First-principles data

We ran PBEsol on thallium niobate (TlNbO3) (R-3) and found that its calculated density is 6.75 g/cm3.